Cu (space group Fm-3m), in tension along [100], other stresses relaxed by RPBE (remark: past the first instability in r2SCAN) -> true axial stress σt under 10% tensile strain 8.59 GPa, true axial stress σt under 12.5% tensile strain 10.8 GPa, true axial stress σt under 15% tensile strain 12.9 GPa, true axial stress σt under 17.5% tensile strain 14.9 GPa, true axial stress σt under 20% tensile strain 16.6 GPa, true axial stress σt under 22.5% tensile strain 18.1 GPa
GeI⁻ → I⁻ + Ge (gas phase) by ωB97M-V//ωB97X-D3(BJ) (remark: not checked against measurements; an atom's spin-orbit lowering may be too small) -> energy of dissociation at 0 K 1.31 eV